At the GGA-PBEsol level, Pb substituting for Ag in delafossite LuAgO2 in R-3m (1 in 7) shows a lattice parameter a of 3.386 Å, a lattice parameter c of 18.86 Å, a mean dopant-site bond length (CN = 2) of 2.349 Å and a per-atom volume change ΔV/V0 of 1.254 %.

At the GGA-PBE level, monoclinic ordered Mg0.2Zn0.8O in Cm, No. 8 shows a lattice parameter a of 10.83 Å, a b-axis length of 3.273 Å and a lattice parameter c of 7.995 Å.

When Si3N4 (P63/m) is measured, a = 7.608, c = 2.911 Å (β) and the density is 3170 kg/m³, or 3.17 g/cm³ (β). At the LDA level, beta-Si3N4 in P63/m shows a lattice parameter a of 7.590 Å, a lattice parameter c of 2.898 Å, a D_calc of 3.222 g/cc, an average distance from each atom to its closest neighbor of 1.728 Å and a closest atom–atom distance of 1.726 Å.

According to GGA-PBE, O replacing N (4-fold site) in trigonal HgTiN2 in P3m1, No. 156 (site fraction 1/18) has a lattice parameter a of 3.433 Å, a lattice parameter c of 5.806 Å, a mean dopant-site bond length (CN = 4) of 2.239 Å and a per-atom volume change ΔV/V0 of 0.790 %.

At the GGA-PBE level, tetragonal TaVTe8 in P422, No. 89 shows a lattice parameter a of 6.554 Å, a lattice parameter c of 6.897 Å, a D_calc of 7.022 g/cc, an average distance from each atom to its closest neighbor of 2.840 Å and a mean interatomic distance between tellurium and its 5 nearest neighbouring atoms of 3.034 Å.

At the r²SCAN level, Sb replacing S (next to 4 Cd) in orthorhombic MgCd2S3 in Pmn21, No. 31 (doped with 8.33% antimony) shows a lattice parameter a of 4.064 Å, a b-axis length of 12.53 Å, a lattice parameter c of 5.913 Å, a mean dopant-site bond length (CN = 4) of 2.750 Å and a per-atom volume change ΔV/V0 of 2.606 %.

According to GGA-PBE, Bi replacing Si (site 1 of 2) in monoclinic ordered Ge1.5Si1.5N4 in C2, No. 5 (site fraction 1/6) has a lattice parameter a of 9.585 Å, a b-axis length of 6.918 Å, a lattice parameter c of 6.693 Å, a mean dopant-site bond length (CN = 4) of 2.211 Å and a per-atom volume change ΔV/V0 of 6.230 %.

At the GGA-PBEsol level, trigonal Zn2PI in P3m1, No. 156 shows a lattice parameter a of 4.028 Å, a lattice parameter c of 7.154 Å, a D_calc of 4.767 g/cc, an average distance from each atom to its closest neighbor of 2.397 Å and a closest atom–atom distance of 2.249 Å.

According to PBE+D3(BJ), P replacing Se (next to 3 W) in hexagonal TaWSe4 in P-6m2, No. 187 (+0.5% (0001) epitaxial strain, dopant fraction 1/16) has a lattice parameter a of 3.380 Å, a lattice parameter c of 12.24 Å, a mean dopant-site bond length (CN = 3) of 2.427 Å and a per-atom volume change ΔV/V0 of -2.112 %.

At the r²SCAN level, Ni replacing Cr in rhombohedral CuCrS2 in R3m, No. 160 (site fraction 1/7) shows a lattice parameter a of 3.514 Å, a lattice parameter c of 18.24 Å, a mean dopant-site bond length (CN = 7) of 2.472 Å and a per-atom volume change ΔV/V0 of -0.511 %.

At the GGA-PBEsol level, Ru5GeSi4 in R-3m shows a lattice parameter a of 4.142 Å and a lattice parameter c of 25.40 Å.

According to GGA-PBE, Nb replacing Ti in orthorhombic TiCoPt2Al2 in Amm2, No. 38 (site fraction 1/6) has a lattice parameter a of 3.977 Å, a b-axis length of 3.888 Å, a lattice parameter c of 11.15 Å, a mean dopant-site bond length (CN = 12) of 2.792 Å and a per-atom volume change ΔV/V0 of 0.537 %.